First-principles data

RuSc3 (I-42m) / DFT-PBEsol / formation energy -0.3 eV per atom
Cs2SiP2 (Ibam) / DFT-r2SCAN / formation energy -0.6 eV per atom
TcCdBi2O6 (R3) / vdW-DF3-opt2 / formation energy -1.3 eV per atom
Bi5CsTe8 (C2/m) / r2SCAN+rVV10 / formation energy -0.4 eV per atom
LiYPdSb (F-43m) / DFT-r2SCAN / formation energy -0.8 eV per atom
Bi2Cs2O5 (P4/mmm) / DFT-r2SCAN / formation energy -1.2 eV per atom
AlGaRu (I4mm) / DFT-r2SCAN / formation energy -0.6 eV per atom
BePtSi (C222_1) / DFT-r2SCAN / formation energy -0.6 eV per atom
MgOHF (Pmn2_1) / DFT-r2SCAN / formation energy -2.6 eV per atom
Na3Li2Ir3N3 (P-62m) / DFT-r2SCAN / formation energy -0.2 eV per atom
Li4SCl2 (R-3m) / DFT-r2SCAN / formation energy -1.8 eV per atom
RbPbCO3Cl (P-6m2) / DFT-r2SCAN / formation energy -1.7 eV per atom
Ba6AuInN2 (Cm) / DFT-r2SCAN / formation energy -0.6 eV per atom
trirutile-type Ta2MgO6 / DFT-r2SCAN / formation energy -3.1 eV per atom
PtPbCl6 (R-3m) / r2SCAN+rVV10 / formation energy -0.9 eV per atom
CaP5 (P2_1/m) / DFT-r2SCAN / formation energy -0.4 eV per atom
RuTaAs (F-43m) / DFT-r2SCAN / formation energy -0.5 eV per atom
AlHgCuTe3 (C222_1) / DFT-HSE06 / formation energy -0.4 eV per atom
TiTl2O3 (Pnma) / DFT-r2SCAN / formation energy -2.0 eV per atom
SbBrF2 (Ama2) / r2SCAN+rVV10 / formation energy -1.9 eV per atom
SnMgCa (P4/nmm) / DFT-r2SCAN / formation energy -0.6 eV per atom
ScHfReC3 (P-6m2) / DFT-r2SCAN / formation energy -0.5 eV per atom
Cs3AuO (R3c) / r2SCAN+rVV10 / formation energy -0.8 eV per atom
LuAuTe2 (P-421m) / DFT-r2SCAN / formation energy -0.9 eV per atom